Computed values

Within DFT-PBEsol, Pt incorporated on the Rh sublattice (Pt_Rh) (site 1 of 2) in Ti-Rh-Al compound Ti6Rh7Al16 (Fm-3m) (1 out of 7) is found to have a ΔE_sub of -0.5 eV.